[hybrid DFT (HSE06)] Ga4ZnBa2Ge3 (P-4m2, No. 115), neutral Zn-on-Ge antisite defect (4-fold site), 30-atom simulation cell: electronic density of states near the Fermi level (within about 0.4 eV) = 0.244 states/eV per atom
[SCAN+rVV10] FeNi3(0001) slab (P6_3/mmc, No. 194), film thickness 6.0 Å (remark: doubtful): spin polarisation near the Fermi level = -69.13 %
[EAM (force field)] Mo3TaW5 (Imm2, No. 44): Hill shear modulus = 132.6 GPa, Young's modulus (Voigt–Reuss–Hill average) = 343.2 GPa, highest Γ-point phonon frequency of the simulation cell = 239.6 cm^-1, mixing energy relative to W5Mo4 and W5Ta4 in the I4/mmm structure = -13.27 meV per atom, Poisson's ratio from the Hill-averaged bulk and shear moduli = 0.295, longitudinal sound velocity v_l (polycrystalline) = 5.339 km/s
[B3LYP] delafossite CuLaO2 (R-3m, No. 166), Cu-site Ga, substituted fraction x = 1/8: computed widest band gap in the vicinity of the Fermi level = 2.551 eV, computed energy separation between the highest filled and lowest empty states = 2.551 eV